Calculated properties

compound; space group; method; heat of formation [eV/atom]
Pb4CGe3; Amm2; DFT-PBE; 0.6